Computed values

| formula | symmetry | functional | lattice constant a [Å] | lattice constant c [Å] | density [g/cm³] | mean distance to the nearest neighbour [Å] | shortest distance from Al to its first shell of neighbours [Å] | longest distance from Al to its first shell of neighbours [Å] |
|---|---|---|---|---|---|---|---|---|
| Al2AsSb | P3m1 | PBE | 4.216 | 6.949 | 3.891 | 2.544 | 2.497 | 2.692 |